Computed values

Compound	System	Functional	Remark	Result
OH-terminated α-cristobalite SiO₂(101) bearing 4.9 single Si–OH groups per square nanometer	O atom (in Cl3GeH2HfO3; bonded to H and Ge; accepting an H bond from O, donating an H bond to O; one of 2 alike) of the adsorbed product of the step Ge-O-H* + HfCl4 → Ge-O-HfCl3* + HCl (earlier: GeCl4 binds at O-H and loses Cl as HCl, then H2O replaces the grafted group's Cl with OH, releasing HCl (three times)), areal coverage of 0.61 per square nanometer	HSE06 ΔSCF on r2SCAN+rVV10 geometries	not checked against measurements; the product may have lower forms	ΔBE(O 1s) vs. gas-phase H₂O (reference O bonded to 2 H) -2.02 eV
amorphous phase of In-Ga-Zn-O with 5:1:3 cation stoichiometry	O atom (neighbours Ga at 1.84 Å (which has 4 O), In at 2.18 Å (6 O), In at 2.20 Å (6 O), Zn at 2.21 Å (4 O)), non-defective cell, melt-quench realization 1	HSE06 ΔSCF on r2SCAN geometries	not checked against measurements; a learned potential made the glass	O 1s core-level shift (CLS) from the mean O binding energy in the pristine film 0.63 eV
amorphous phase of In-Ga-Zn-O with 2:1:2 cation stoichiometry	O atom (neighbours In at 2.08 Å (which has 5 O), Ga at 2.11 Å (5 O), In at 2.18 Å (5 O), In at 2.25 Å (6 O)), non-defective cell, melt-quench realization 3	LAK ΔSCF on r2SCAN geometries	not checked against measurements; a learned potential made the glass	O 1s core-level shift (CLS) from the mean O binding energy in the pristine film -0.15 eV
a-HfO₂ between two TiN(001) contacts (5.2 extra O/nm²)	added O atom (bonded to 6 Ti at 2.19 to 2.24 Å; 4.3 Å into the electrode from the electrode's outer plane) at O on N's site (4.3 Å into the electrode from the electrode's outer plane) in a stack	LAK ΔSCF on r2SCAN geometries	atoms' shifts narrowly missed their lab check; one small model of the interface; the stack has a lower, rebuilt form; the shift's zero is unsure by a few tenths of an eV; includes this model's interface dipole	O 1s CLS vs. the mean BE 3–5.5 Å from the metal in defect-free a-HfO₂ 1.52 eV